Simulation summary

crystal, space group, case, functional, remark, result
antipolar orthorhombic (Pbca) Hf0.5Zr0.5O2 with Ba on 3.12% of the cation sites and compensating vacancies on 1.56% of the O sites, -, "clamped to the polar phase's (111) plane at 0% biaxial strain, in its own lowest orientation, one quasi-random Zr16Hf15BaO63 cell", r²SCAN+rVV10, -, "effective CN of Ba 7.3; d_mean(Ba), bond length 2.624 Å; effective CN of Hf 6.7; d_mean(Hf), bond length 2.131 Å; effective CN of Zr 6.7; d_mean(Zr), bond length 2.149 Å"
otherwise hydrogen-terminated Si(110) surface, -, "band of the symmetric B-H stretch of BH2 bonded to two Ge (one mode per cell) at the reacting site after the step B2H6(g) → BH3* + BH3(g) (at two bonded surface atoms (bare Ge and bare Ge)), A_cell = 1.3 nm²", rev-vdW-DF2, the product may have lower forms, wave number (harmonic) 2485 cm^-1
monoclinic HfO2, P21/c, "Ba on Hf's site next to Nb on Hf's site, charge -2, spin 1/2, about C1 symmetry, nucleus: O with 1 Nb at 1.92 Å, 1 Hf at 1.98 Å and 1 Ba at 2.37 Å, 1.92 Å from the atom with the most spin", r²SCAN on HSE06 geometries, in a test radical the isotropic part was over 25% off the all-electron value, a_iso(¹⁷O) 2.25 MHz; uniaxial hyperfine constant b of the oxygen-17 nucleus (A∥ = a + 2b) -1.47 MHz
dissociation of adsorbed SiH₃Br into adsorbed SiH₂Br and H on Mo/Si-terminated tetragonal MoSi₂(110), -, -, harmonic transition-state theory on r²SCAN+rVV10//rev-vdW-DF2, the same calculation in rev-vdW-DF2 missed its lab check on barriers; it probably has a faster way to split; the saddle is mainly another motion than the bond's breaking; further bonds break past the saddle, "log10 of the forward rate coefficient in s⁻¹ at 200 °C 7.6; log10 of the forward rate coefficient in s⁻¹ at 300 °C 8.6; log10 of the forward rate coefficient in s⁻¹ at 400 °C 9.3; log10(k_rev/s⁻¹) at 300 °C, per site at unit coverages 8.8; common logarithm of the reaction probability per molecule striking the surface from the gas at 300 °C 0.0"
hydroxyl-terminated bixbyite In₂O₃(111) with 3.4 bridging OH groups per square nanometer, -, "O atom (in HO2; bonded to O, and to 2 In of the surface) of the adsorbed product of the step OH* + H2O2 → OOH* + H2O, adsorbed at a surface density of 0.56 × 10¹⁴ per cm²", HSE06 ΔSCF on r²SCAN+rVV10 geometries, "not checked against measurements; the product may have lower forms; less sure, as electrons probably drifted into a level that the hole pulls down", O 1s binding energy shift relative to the O atom bonded to H and O in gas-phase H₂O₂ -4.41 eV
bare (10-10) face of AlN, -, "C atom (bonded to O and Mo, and to N of the surface; C-O 1.29 Å, C-Mo 2.20 Å, C-surface N 1.44 Å) of intact adsorbed Mo(CO)6, adsorbed at a surface density of 1.08 × 10¹⁴ per cm²", r²SCAN on r²SCAN+rVV10 geometries, "a bond of the surface opens; less sure, as electrons probably drifted into a level that the hole pulls down", "net Bader charge of the core-ionized carbon atom, core-hole charge included 0.07 e; increase in the adsorbate's Bader electron population with the core hole (an overestimate of the charge transfer) 0.73"
reaction Cu(hfac)(cod)* → Cu(cod)* + hfac* on Al-terminated θ-CuAl2(001) precovered with 15.9 Al per nm², -, "1.83 nm² cell, cod: 1,5-cyclooctadiene, hfac: hexafluoroacetylacetonate", harmonic transition-state theory on optB88-vdW//rev-vdW-DF2, "the same calculation in rev-vdW-DF2 missed its lab check on clean surfaces' barriers; the saddle has no imaginary mode on a rigid slab; may be too fast, as any rise to the separated fragments isn't counted", common logarithm of the reaction probability per molecule striking the surface from the gas at 300 °C 0.0
bare RuAl(110), -, "ordered monolayer of the phosphonic acid C11H25O4P (R-PO(OH)2 → RPO3H* + ½ H2, R = 11-hydroxyundecyl), 3.19 molecules per nm², 2 per cell", rev-vdW-DF2, this kind of calculation missed its lab check; r2SCAN+rVV10's magnetism here may be an artefact; such changes were mostly too negative, ΔΦ -0.68 eV